Simulation summary

2H ε-GaSe, Pb substitutional on Se (Pb_Se) (site 2 of 2), substitution level 1/16 / r²SCAN+rVV10+SOC (remark: doubtful: it includes the strain energy of another functional's geometry) / substitution energy: 2.9 eV
tetragonal TaIrCoAl [P4mm, #99], neutral Co antisite on the Ta site (Co_Ta), calculated in a cell of 32 atoms / AM05 / density of states within about 0.4 eV of the Fermi level: 0.639 states/eV per atom
MnPdTe2 [R3m], sheet, 3 layers / r²SCAN+rVV10 / cleavage energy: 0.4 J/m²
rhombohedral KHS(11-20) [R3m, #160], 9.8 Å thick layer / mBEEF / ionization potential: 5.3 eV
trigonal HfSnS2Te2 [P-3m1, #164], I substitutional on S (I_S), substitution level 1/8 / OFR2 / density of states within about 0.4 eV of the Fermi level: 0.301 states/eV per atom
monoclinic RuCu2O5 [C2/m, #12], neutral Cu antisite on the Ru site (Cu_Ru), 32-atom cell, chemical potentials of the pure elements / PBEsol / formation energy: 3.3 eV
cubic MgTi4O8(001) [F-43m, #216], 4.2 Å thick layer / PBEsol / work function: 3.3 eV
monoclinic Ca5P8 [C2/m, #12], K substitutional on Ca (K_Ca) (site 1 of 3), substitution level 1/10 / PET-OMat-S (machine-learned potential) / substitution energy: 2.3 eV
tetragonal CoAgCu4(110) [P4mm, #99], 3.7 Å thick layer / EAM (force field) / surface energy: 1.5 J/m²
tetragonal MnFeSn4(100) [I422, #97], 9.7 Å thick layer / HISS (remark: doubtful: it includes the strain energy of another functional's geometry) / surface energy: 0.8 J/m²
rhombohedral Bi2SbTe(11-20) [R-3m, #166], 6.9 Å thick layer / PET-MAD-S 1.6 (machine-learned potential) / surface energy: 0.5 J/m²
SrBiVO5 [P-1] / HSE06 / volume: 16 Å³ per atom